aqueous reaction of HF plus H3O⁺ with BF2-OSi(OH)3 (a cluster representing borosilicate glass) that breaks the B-O bond, with 3 extra water molecules treated explicitly, 1 mol L⁻¹ preassembled etchant, via an associative pathway | LC-ωPBE-D3(BJ)/SMD//B3LYP-D4 (remark: this method missed its lab check; the change with temperature is unreliable; rough, as its top isn't a saddle) | log10 of the Eyring rate per bond in s⁻¹ (80 °C, 1 mol/L of preassociated etchant): 3.4
the aqueous cleavage of the Si-O bond of SiF3-OSiH3 (a cluster model of SiO2) by HF with H3PO4, 3 further explicit waters, etchant at 1 mol/L, its parts already together, associative path | ωB97M-V/C-PCM//B3LYP-D4 (remark: this method missed its lab check; the change with temperature is unreliable) | log10 of the Eyring rate per bond in s⁻¹ (80 °C, 1 mol/L of preassociated etchant): 3.9 | log10 of the Eyring rate per bond in s⁻¹ (160 °C, 1 mol/L of preassociated etchant): 3.8
the aqueous cleavage of the Si-Cl bond of Si(SiH3)3-Cl (a cluster model of silicon after a halogen's etch) by NH3, 3 further explicit waters, etchant at 1 mol/L, associative path | r2SCAN-D4/SMD//B3LYP-D4 (remark: this method missed its lab check; the change with temperature is unreliable; rough, as its top isn't a saddle) | log10 of the Eyring rate per bond in s⁻¹ (80 °C, 1 mol/L of etchant): 3.8
W-O bond breaking by Cl⁻(aq) in WO3 modeled as a WO2(OH)-OWO2OH cluster, explicit solvation by 3 further H2O, 1 mol dm⁻³ etchant, mechanism in which the metal first coordinates the new ligand | r2SCAN-D4/SMD//B3LYP-D4 (remark: this method missed its lab check; the change with temperature is unreliable; the metal has fewer neighbors than in many solids, so may react far more easily than its film; the metal may hold too few waters; ωB97M-V's barriers on metals are below measured ones; forms with a further bridge, which can be much lower, were left out) | log10 of the Eyring rate per bond in s⁻¹ (80 °C, 1 mol/L of etchant): 7.2
wet-etch step in which aqueous HF2⁻ breaks the Si-O bond of the SiO2 cluster model Si(OH)F2-OSiH3, 1 M etchant, 2 more waters treated explicitly, associative channel | PBE0-D3(BJ)/SMD//B3LYP-D4 (remark: this method missed its lab check; the change with temperature is unreliable) | log10 of the Eyring rate per bond in s⁻¹ (80 °C, 1 mol/L of etchant): 5.8
aqueous oxidation of the Si-Si bond of SiH(GeH3)(SiH3)-SiH3 (a cluster model of SiGe) by peracetic acid, one-step oxidation, [etchant] = 1 M, 3 extra explicit H2O | ωB97M-V/C-PCM//B3LYP-D4 (remark: this method missed its lab check; the change with temperature is unreliable) | log10 of the Eyring rate per bond in s⁻¹ (80 °C, 1 mol/L of etchant): -7.7
splitting of the silicon model compound Si(SiH3)(OH)2-SiH3 at the Si-Si bond by HCl in water, 3 extra explicit H2O, [preassociated etchant] = 1 M, direct route, no adduct | r2SCAN-D4/SMD//B3LYP-D4 (remark: this method missed its lab check; the change with temperature is unreliable) | log10 of the Eyring rate per bond in s⁻¹ (80 °C, 1 mol/L of preassociated etchant): -4.8
wet-etch step in which aqueous OH⁻ breaks the Si-Ge bond of the SiGe cluster model Si(GeH3)2F-GeH3, 1 M etchant, 3 more waters treated explicitly, associative channel | ωB97M-V/C-PCM//B3LYP-D4 (remark: this method missed its lab check; the change with temperature is unreliable; ωB97M-V's barriers for Ge and SiGe are far above those from measured etch rates) | log10 of the Eyring rate per bond in s⁻¹ (80 °C, 1 mol/L of etchant): 7.1
H3PO4-mediated hydrolytic cleavage of the Si–Si bond of the silicon model cluster SiH(SiH3)2-SiH3 in water, 1 M etchant, 3 more waters treated explicitly, associative channel | PBE0-D3(BJ)/SMD//B3LYP-D4 (remark: this method missed its lab check; the change with temperature is unreliable) | log10 of the Eyring rate per bond in s⁻¹ (80 °C, 1 mol/L of etchant): -12.7 | log10 of the Eyring rate per bond in s⁻¹ (160 °C, 1 mol/L of etchant): -9.8
oxidation of the Ge–Si linkage in the SiGe model compound GeF3–SiH3 with AcOOH in H2O, 1 M etchant, +3 explicit H2O, multi-step oxidation | ωB97M-V/C-PCM//B3LYP-D4 (remark: this method missed its lab check; the change with temperature is unreliable; ωB97M-V's barriers for Ge and SiGe are far above those from measured etch rates) | log10 of the Eyring rate per bond in s⁻¹ (80 °C, 1 mol/L of etchant): 1.0
silicon–carbon bond scission by the HF2⁻ ion in water for SiC or SiCO modeled as the cluster SiF3-CH(SiH3)2, 1 M etchant, 3 more waters treated explicitly, associative channel | PBE0-D3(BJ)/SMD//B3LYP-D4 (remark: this method missed its lab check; the change with temperature is unreliable) | log10 of the Eyring rate per bond in s⁻¹ (80 °C, 1 mol/L of etchant): -4.0
aqueous cleavage of the Si-F bond of Si(OSiH3)3-F (a cluster model of fluorinated SiO2) by H3PO4, 1 M etchant, 3 more waters treated explicitly, associative channel | r2SCAN-D4/SMD//B3LYP-D4 (remark: this method missed its lab check; the change with temperature is unreliable) | log10 of the Eyring rate per bond in s⁻¹ (80 °C, 1 mol/L of etchant): 1.5 | log10 of the Eyring rate per bond in s⁻¹ (160 °C, 1 mol/L of etchant): 1.3
wet chemical oxidation of the Ga-Sb bond in GaSb (cluster model GaCl2(H2O)-SbH2) by aqueous H2O2, 1 M etchant, +3 explicit H2O, multi-step oxidation | PBE0-D3(BJ)/SMD//B3LYP-D4 (remark: this method missed its lab check; the change with temperature is unreliable; B3LYP-D4 and ωB97M-V disagree, so the saddle may be misplaced; the metal has fewer neighbors than in many solids, so may react far more easily than its film; the metal may hold too few waters; ωB97M-V's barriers on metals are below measured ones) | log10 of the Eyring rate per bond in s⁻¹ (80 °C, 1 mol/L of etchant): -0.7
OH⁻ attack on Si(OH)F2-F in water leading to Si–F cleavage, 1 M etchant, 3 more waters treated explicitly, associative channel | DLPNO-CCSD(T)/CBS//B3LYP-D4 plus ωB97M-V/SMD solvation (remark: this method missed its lab check; the change with temperature is unreliable) | log10 of the Eyring rate per bond in s⁻¹ (80 °C, 1 mol/L of etchant): 3.8
aqueous cleavage of the Si-O bond of Si(CH3)3-OSi(OH)3 (a cluster model of a silylated oxide or low-k film) by water (helped by F⁻), 1 M etchant, +3 explicit H2O, direct reaction, no adduct formed | ωB97M-V/C-PCM//B3LYP-D4 (remark: this method missed its lab check; the change with temperature is unreliable) | log10 of the Eyring rate per bond in s⁻¹ (80 °C, 1 mol/L of etchant): -5.3
wet chemical oxidation of the Ge-S bond in GeS2 (cluster model GeH2(OH)-SGeH3) by aqueous H2O2, 1 M etchant, +3 explicit H2O, multi-step oxidation | LC-ωPBE-D3(BJ)/SMD//B3LYP-D4 (remark: this method missed its lab check; the change with temperature is unreliable; leaves out a competing branch in which the oxidant splits; B3LYP-D4 and ωB97M-V disagree, so the saddle may be misplaced) | log10 of the Eyring rate per bond in s⁻¹ (80 °C, 1 mol/L of etchant): -17.1
OH⁻-mediated Ge–O cleavage of GeF3-OSiH3, a cluster model of oxidized SiGe, in aqueous solution, 1 M etchant, 3 more waters treated explicitly, associative channel | PBE0-D3(BJ)/SMD//B3LYP-D4 (remark: this method missed its lab check; the change with temperature is unreliable; rough, as its top isn't a saddle) | log10 of the Eyring rate per bond in s⁻¹ (80 °C, 1 mol/L of etchant): 5.4
Ge-Si bond breaking by F⁻(aq) in SiGe modeled as a Ge(SiH3)(OH)2-SiH3 cluster, 1 further explicit water, etchant at 1 mol/L, associative path | PBE0-D3(BJ)/SMD//B3LYP-D4 (remark: this method missed its lab check; the change with temperature is unreliable; with so few waters the separated reactants lie too high, so the etchant seems too reactive; ωB97M-V's barriers for Ge and SiGe are far above those from measured etch rates) | log10 of the Eyring rate per bond in s⁻¹ (80 °C, 1 mol/L of etchant): -0.9
wet-etch step in which aqueous HF2⁻ breaks the Si-O bond of the SiO2 cluster model Si(OH)3-OSiH3, 1 further explicit water, etchant at 1 mol/L, associative path | LC-ωPBE-D3(BJ)/SMD//B3LYP-D4 (remark: this method missed its lab check; the change with temperature is unreliable; with so few waters the separated reactants lie too high, so the etchant seems too reactive) | log10 of the Eyring rate per bond in s⁻¹ (80 °C, 1 mol/L of etchant): 4.5
OH⁻ attack on Si(OH)3-H in water leading to Si–H cleavage, 1 M etchant, 3 more waters treated explicitly, associative channel | LC-ωPBE-D3(BJ)/SMD//B3LYP-D4 (remark: this method missed its lab check; the change with temperature is unreliable) | log10 of the Eyring rate per bond in s⁻¹ (80 °C, 1 mol/L of etchant): 3.7
the aqueous oxidation of the Ge-Si bond of GeH2(OH)-SiH3 (a cluster model of SiGe) by HO2⁻, 3 further explicit waters, etchant at 1 mol/L, multistep oxidation | ωB97M-V/C-PCM//B3LYP-D4 (remark: this method missed its lab check; the change with temperature is unreliable; ωB97M-V's barriers for Ge and SiGe are far above those from measured etch rates) | log10 of the Eyring rate per bond in s⁻¹ (80 °C, 1 mol/L of etchant): 8.0
the aqueous oxidation of the Si-Si bond of Si(SiH3)(OH)2-SiH3 (a cluster model of silicon) by HO2⁻, 3 further explicit waters, etchant at 1 mol/L, multistep oxidation | r2SCAN-D4/SMD//B3LYP-D4 (remark: this method missed its lab check; the change with temperature is unreliable) | log10 of the Eyring rate per bond in s⁻¹ (80 °C, 1 mol/L of etchant): 7.7
Si–Si bond cleavage in the silicon cluster model Si(SiH3)F2-SiH3 by aqueous HO2⁻ with the O–O bond left intact, 1 M etchant, 3 more waters treated explicitly, associative channel | r2SCAN-D4/SMD//B3LYP-D4 (remark: this method missed its lab check; the change with temperature is unreliable; rough, as its top isn't a saddle) | log10 of the Eyring rate per bond in s⁻¹ (80 °C, 1 mol/L of etchant): 3.3
water attack that cleaves the Zr–N bond of the oxidized zirconium nitride surface model Zr(OH)3-NH2 in an aqueous medium, neat H₂O, hydrolytic route, 3 added explicit H₂O | r2SCAN-D4/SMD//B3LYP-D4 (remark: this method missed its lab check; the change with temperature is unreliable; the metal has fewer neighbors than in many solids, so may react far more easily than its film; the metal may hold too few waters; ωB97M-V's barriers on metals are below measured ones) | log10 of the Eyring rate per bond in s⁻¹ (80 °C, in pure water): 6.4 | log10 of the Eyring rate per bond in s⁻¹ (160 °C, in pure water): 7.5